When TiNb2C3 (P-3m1) is calculated with DFT (LDA), the near-Fermi-level density of states (DOS, window half-width ≈ 0.2 eV) is 0.335 states/eV per atom.
When γ-TiAl (P4/mmm) is calculated with DFT (r2SCAN), the room-temperature resistivity is 17.1 micro-ohm cm. As measured, TiAl (phase not stated) has a resistivity of 48.5 μΩ cm (fused sample).